HSE06 predicts that tetragonal Cs2GeBr4ClI in I4mm, tetragonal has a m_e* of 0.47 m₀.